Na2RuZnC6N6 [Fm-3m] by PBEsol -> lowest optical phonon at the zone centre (negative if imaginary) -101.4 cm⁻¹
Mg$_2$PbGeP$_4$ [#82] by PBEsol -> lowest optical phonon at the zone centre (negative if imaginary) 72.88 cm⁻¹
BaSrBiTaO$_6$ [#8] by HSE06 -> lowest optical phonon at the zone centre (negative if imaginary) -25.18 cm⁻¹
Cs$_2$Cd$_2$SSe$_2$ [#12], +2% biaxial strain in the (100) plane by PBEsol -> lowest optical phonon at the zone centre (negative if imaginary) 24.70 cm⁻¹